According to HSE06 (relaxed in HSE06), nitrogen substituting for oxygen in amorphous InGaZnO4 with a low density of 4.75 g/cm³ (oxygen position formerly bound to one gallium (1.84 Å) and two indium atoms (2.04, 2.11 Å)) (remark: a learned potential made the glass; not checked against measurements, and a related check on crystals missed; one site in one model) has a (0/−) thermodynamic transition level below the conduction band edge of 0.73 eV and a (0/−) thermodynamic transition level above the valence band edge of 1.83 eV.
At the HISS level, oxygen interstitial (O_i) in amorphous In-Ga oxide with In:Ga = 2:1 (site relaxing to a peroxide at q = 0, d(O–In) = 2.12, 2.19 Å on the first O and 2.22, 2.25, 2.35 Å on the second) (remark: a learned potential made the glass; not checked against measurements, and a related check on crystals missed; one site in one model) shows a (0/2−) thermodynamic transition level below the conduction band edge of 1.18 eV and a (0/2−) thermodynamic transition level above the valence band edge of 2.32 eV.
According to HISS, N_O in amorphous In-Ga-Zn-O (In:Ga:Zn = 2:3:1) (original local environment of the O site: 1 Ga at 1.91 Å, 2 Zn at 1.95 and 1.98 Å, 1 In at 2.20 Å) (remark: a learned potential made the glass; not checked against measurements, and a related check on crystals missed; a single hole may be bound too weakly; one site in one model) has a (0/−) thermodynamic transition level below the conduction band edge of 2.01 eV and a (0/−) thermodynamic transition level above the valence band edge of 1.65 eV.
According to HISS, hydrogen interstitial defect in amorphous In-Ga-Zn oxide of metal composition In:Ga:Zn = 1:1:4 (number of atoms: 156, sample index: 4) (remark: a learned potential made the glass; not checked against measurements) has a (+1/-1) CTL below the CBM (minimum-energy site for each charge, hydridic H only at -1) of -0.19 eV and a depth of the thermodynamic transition level ε(+1/-1) below the CBM, using the most stable site for each charge of 0.37 eV.
At the r2SCAN level, self-trapped holes (a peroxide at charge +2) in amorphous Ga-Zn oxide (Ga:Zn = 1:5) (on atoms within a few Å of an O site at the top of the valence band, originally bonded to Zn at 1.91 Å, Zn at 1.92 Å, Zn at 2.06 Å, Zn at 2.08 Å) (remark: a learned potential made the glass; not checked against measurements, and a related check on crystals missed; a single hole may be bound too weakly; one site in one model; a lower form of another sort isn't counted; the holes would rather be in the valence band) shows a (2+/+) thermodynamic transition level below the conduction band edge of 1.81 eV, a (+/0) thermodynamic transition level below the conduction band edge of 1.89 eV, a (2+/+) thermodynamic transition level above the valence band edge of -0.51 eV and a (+/0) thermodynamic transition level above the valence band edge of -0.58 eV.
According to HSE06, oxygen interstitial (O_i) in amorphous Ga-Zn oxide with Ga:Zn = 1:1 (peroxide-type site, coordination in charge state 0: O_a (Ga 1.88 Å, Zn 1.99 Å), O_b (Zn 1.98 Å, Zn 1.98 Å)) (remark: a learned potential made the glass; not checked against measurements, and a related check on crystals missed; the RPA puts such levels lower in energy; one site in one model) has a (0/2−) thermodynamic transition level below the conduction band edge of 0.99 eV.
At the HSE06 (relaxed in HSE06) level, hydrogen interstitial defect in amorphous In-Ga-Zn oxide of metal composition In:Ga:Zn = 1:3:6 (number of atoms: 154, sample index: 4) (remark: a learned potential made the glass; not checked against measurements; the RPA puts such levels lower in energy) shows a (+1/-1) CTL below the CBM (minimum-energy site for each charge, hydridic H only at -1) of -0.15 eV and a depth of the thermodynamic transition level ε(+1/-1) below the CBM, using the most stable site for each charge of 0.19 eV.
At the HISS level, a substitutional nitrogen impurity (N_O) in an amorphous oxide of Ga and Zn in the atomic ratio 1:2 (first shell of the O site before the defect is introduced: Ga at 1.85 Å, Zn at 1.97, 2.02 and 2.12 Å) (remark: a learned potential made the glass; not checked against measurements, and a related check on crystals missed; one site in one model) shows a (+/−) thermodynamic transition level below the conduction band edge of 1.60 eV and a (+/−) thermodynamic transition level above the valence band edge of 2.06 eV.
According to r2SCAN, N_O in amorphous In-Ga-Zn-O (In:Ga:Zn = 2:1:1) (O site with d(O–Ga) = 1.79 Å, d(O–Zn) = 1.93 Å, d(O–In) = 2.08 Å in the defect-free cell) (remark: a learned potential made the glass; not checked against measurements, and a related check on crystals missed; a single hole may be bound too weakly; one site in one model) has a (+/0) thermodynamic transition level below the conduction band edge of 0.48 eV, a (0/−) thermodynamic transition level below the conduction band edge of -0.16 eV, a (+/0) thermodynamic transition level above the valence band edge of 0.78 eV and a (0/−) thermodynamic transition level above the valence band edge of 1.42 eV.
According to DD-PBE0, an interstitial O2 molecule in amorphous In-Ga-Zn oxide (In:Ga:Zn = 1:4:1) (at a site beside a void where it rests at charge 0 as a triplet O2 molecule, with O bonded to no metal, and O bonded to In at 2.62 Å) (remark: a learned potential made the glass; not checked against measurements, and a related check on crystals missed; one site in one model; includes a lasting rearrangement of the glass) has a (0/2−) thermodynamic transition level below the conduction band edge of 1.54 eV and a (0/−) thermodynamic transition level below the conduction band edge of 1.80 eV.
At the DD-PBE0 level, interstitial O in amorphous In-Zn oxide (In:Zn = 5:1) (at a site where it rests at charge 0 as a peroxide ion, with O bonded to In at 2.19 Å, In at 2.26 Å, In at 2.37 Å, and O bonded to In at 2.18 Å, Zn at 2.20 Å, In at 2.23 Å) (remark: a learned potential made the glass; not checked against measurements, and a related check on crystals missed; one site in one model) shows a (0/2−) thermodynamic transition level below the conduction band edge of 0.80 eV and a (0/2−) thermodynamic transition level above the valence band edge of 1.72 eV.
At the HSE06 (relaxed in HSE06) level, O-site vacancy in amorphous quaternary In–Ga–Zn–O, In:Ga:Zn = 3:1:2 (number of atoms: 168, sample index: 4) (remark: a learned potential made the glass; not checked against measurements; the RPA puts such levels lower in energy; corrected for the glass's own relaxation) shows a depth of the thermodynamic transition level ε(+2/0) below the CBM, using the most stable site for each charge of -0.23 eV.
According to DD-PBE0, interstitial O2 in amorphous In-Zn-O (In:Zn = 1:1) (averaged over sites bordering voids) (remark: a learned potential made the glass; not checked against measurements, and a related check on crystals missed; the sites that gave a value needn't be typical) has a (0/−) thermodynamic transition level below the conduction band edge of 0.81 eV.
At the DD-PBE0 level, N_O in amorphous In-Ga-Zn-O (In:Ga:Zn = 1:1:2) (nearest neighbors of the original O atom: Zn (1.98 Å), In (2.11 Å), Zn (2.13 Å), In (2.21 Å)) (remark: a learned potential made the glass; not checked against measurements, and a related check on crystals missed; one site in one model) shows a (+/−) thermodynamic transition level below the conduction band edge of 1.29 eV and a (+/−) thermodynamic transition level above the valence band edge of 2.09 eV.
According to HISS, F_O in amorphous In-Ga-Zn-O (In:Ga:Zn = 1:2:1) (site: O, original bonds: O–Ga 1.84 Å, O–Ga 1.87 Å, O–Zn 2.33 Å) (remark: a learned potential made the glass; not checked against measurements; one site in one model; includes a lasting rearrangement of the glass) has a (+/−) thermodynamic transition level below the conduction band edge of -0.47 eV.
According to rev-vdW-DF2, C on B's site beside C on N's site in free-standing monolayer h-BN (remark: the conduction band edge is a weakly bound state; such values missed their lab check) has a (+/0) thermodynamic transition level below the conduction band edge of 4.79 eV.
According to HISS, a V_O filled by two H in amorphous Ga-Zn-O, Ga:Zn = 5:1 (site mean) (remark: a learned potential made the glass; not checked against measurements) has a (2+/0) thermodynamic transition level below the conduction band edge of 0.51 eV and a (+2/0) charge transition level below the conduction band minimum, after any downhill hop in each charge state of 0.64 eV.
At the HISS level, N_O in amorphous In-Ga-Zn-O (In:Ga:Zn = 3:1:1) (at the oxygen site bound to zinc at 2.00 and 2.06 Å and to indium at 2.12 and 2.21 Å prior to defect formation) (remark: a learned potential made the glass; not checked against measurements, and a related check on crystals missed; a single hole may be bound too weakly; one site in one model) shows a (+/0) thermodynamic transition level below the conduction band edge of 0.95 eV, a (0/−) thermodynamic transition level below the conduction band edge of 1.04 eV, a (+/0) thermodynamic transition level above the valence band edge of 2.06 eV and a (0/−) thermodynamic transition level above the valence band edge of 1.96 eV.
At the r2SCAN level, interstitial O in amorphous Ga-Zn oxide (Ga:Zn = 2:1) (at a site where it rests at charge 0 as a peroxide ion, with O bonded to Ga at 1.90 Å, Zn at 2.15 Å, Zn at 2.31 Å, and O bonded to Zn at 2.01 Å, Zn at 2.04 Å) (remark: a learned potential made the glass; not checked against measurements, and a related check on crystals missed; a single hole may be bound too weakly; one site in one model) shows a (0/−) thermodynamic transition level below the conduction band edge of 1.48 eV, a (−/2−) thermodynamic transition level below the conduction band edge of 1.27 eV, a (0/−) thermodynamic transition level above the valence band edge of 0.36 eV and a (−/2−) thermodynamic transition level above the valence band edge of 0.58 eV.
According to HISS, a substitutional fluorine impurity (F_O) in an amorphous oxide of In and Ga in the atomic ratio 1:5 (O site, first coordination shell in the undefected structure: 3 Ga at 1.83, 1.95, 1.95 Å) (remark: a learned potential made the glass; not checked against measurements; one site in one model) has a (+/−) thermodynamic transition level below the conduction band edge of -0.49 eV.
At the HSE06 level, O-site vacancy in amorphous quaternary In–Ga–Zn–O, In:Ga:Zn = 10:1:1 (mean across 6 O positions with 3-fold coordination by In) (remark: a learned potential made the glass; not checked against measurements; the RPA puts such levels lower in energy; leaves out sites that trap nothing; some of its traps are shallow in r2SCAN, and may ionise in a larger cell) shows an E_CBM − E(+2/0) with both charge states at the same site of -0.09 eV.
According to HSE06 (relaxed in HSE06), O-site vacancy in amorphous quaternary In–Ga–Zn–O, In:Ga:Zn = 5:1:3 (number of atoms: 168, sample index: 2) (remark: a learned potential made the glass; not checked against measurements; the RPA puts such levels lower in energy) has a depth of the thermodynamic transition level ε(+2/0) below the CBM, using the most stable site for each charge of -0.42 eV.